Simulation summary

BaYTeSeH (space group Pmmm) by r2SCAN meta-GGA -> ΔE_mix vs. P4/mmm BaYSe2H and P4/mmm BaYTe2H 25.62 meV per atom